Computed values

Within r²SCAN shifted to the HSE06 gap, K5AmO6 in C2/m is found to have a calculated onset above band gap of 0.05 eV, an onset of direct absorption at 10 per μm of 3.01 eV, a direct absorption at 589 nm of 0.00 per μm and an efficiency of an ideal solar cell 0.5 μm thick by direct absorption of 6.6 %.
FrNa$_2$NbSe$_4$ in I-42m was studied in r²SCAN+rVV10 shifted to the HSE06 gap, where its calculated onset above band gap equals 0.01 eV, its onset of direct absorption at 10 per μm equals 2.92 eV, its direct absorption at 589 nm equals 0.00 per μm and its efficiency of an ideal solar cell 0.5 μm thick by direct absorption equals 11.1 %.